Simulation summary

At the r2SCAN+rVV10 level, Ga2TeSeS [Cc] shows a C46 of 1.7 GPa. According to DFT-r2SCAN, Pt2NiSn [I4/mmm] has an ε″ (interband, 0.5 eV) of 109, an ε″ (interband, 0.75 eV) of 46, an ε″ (interband, 1 eV) of 33, an ε″ (interband, 1.25 eV) of 32, an ε″ (interband, 1.5 eV) of 32 and an ε″ (interband, 2 eV) of 19. At the DFT-r2SCAN level, CeRuH4 [Cmcm] shows a net magnetization of 0.19 μB/atom. At the r2SCAN+rVV10 level, Na2Ca3Br6Cl2 [R-3m] shows a C11 of 33.0 GPa, a C12 of 13.0 GPa, a C13 of 10.4 GPa, a C33 of 33.9 GPa, a C44 of 4.0 GPa and a C14 of -1.0 GPa.